First-principles data

According to LAK, cubic BaF2 (Fm-3m) has a ΔHf of -4.3 eV/atom. Experiment gives it a formation enthalpy of -286.9 kcal/mol, or -4.147 eV/atom (single crystal, 298 K).